Computed values

| Formula | System | Theory | Remark | Result |
|---|---|---|---|---|
| clean NiSi(010) surface (indexed in Pnma with b as the shortest axis) | C atom (bonded to H, 2 C and Mg; one of 5 alike) of intact adsorbed MgCp2, 0.89 nm⁻² coverage | RPBE ΔSCF on r2SCAN+rVV10 geometries | its lab check passed, but had no case like this; the thin slab distorts; the surface is metastable, as it has a lower form; partly dissociated, with a bond stretched by over 18%; at best metastable, as a reacted form is lower; a charge-transfer final state, so the main line may lie higher | core-level C 1s binding energy (from the Fermi level, calibrated to one measured line) 284.35 eV |
| dehydrated a-SiO2 surface carrying free OH groups (1.4 per nm²) alongside strained, exposed Si atoms | C atom (in C2F3O2; bonded to 3 F and C) of reacted CF3COOH (split into C2F3O2 (on Si) and H (on O)), 0.69 nm⁻² coverage | PBEsol ΔSCF on r2SCAN+rVV10 geometries | its lab check passed, but had no case like this; one small patch, and a learned potential made the glass; the surface is metastable, as it has a lower form; other products may be lower | core-level C 1s binding energy (from the vacuum level of the adsorbate-free surface, calibrated to one measured line) 298.36 eV |